First-principles data

Task: estimate the DFT (r2SCAN) result for ZnAgP [F-43m].
Answer: ΔE_f 0.01 eV per atom

Task: estimate the DFT (r2SCAN) result for AlSrSi [P-6m2].
Answer: ΔE_f -0.47 eV per atom

When Li2S (Fm-3m) is measured, the formation enthalpy is -106.7 kcal/mol (298 K).
Q: What does DFT-PBE give for antifluorite Li2S [Fm-3m]?
A: The ΔE_f is -1.36 eV per atom.

Q: What does DFT-PBEsol give for Nb2CN [P-6m2]?
A: The ΔE_f is -0.95 eV per atom.

Task: estimate the DFT-PBEsol result for BiLi6Sb [Pmmn] ((2,2) superlattice).
Answer: ΔE_f -0.61 eV per atom

Q: What does DFT-PBEsol give for NiAgAl [I4mm]?
A: The ΔE_f is -0.26 eV per atom.

Task: estimate the DFT (r2SCAN) result for SnCu2Sb [P-6m2].
Answer: ΔE_f 0.01 eV per atom

Task: estimate the DFT-PBEsol result for TiCuCoAl [P4mm].
Answer: ΔE_f -0.37 eV per atom

Q: What does DFT-PBEsol give for PtAl3 [Pm-3n]?
A: The ΔE_f is -0.53 eV per atom.

Task: estimate the AM05 result for InAg2Au [P-6m2] (remark: doubtful: it includes the strain energy of another functional's geometry).
Answer: ΔE_f 0.01 eV per atom

Q: What does DFT-PBE give for Al2RhRu [P4/mmm] ((2,2) superlattice)?
A: The ΔE_f is -0.89 eV per atom.

Experimentally, CV2 (phase not stated) has a formation enthalpy of -147.28 kJ/mol, or -0.50881 eV/atom (298 K).
Task: estimate the PET-OMAD-S (machine-learned potential) result for CV2 [P-3m1].
Answer: ΔE_f -0.56 eV per atom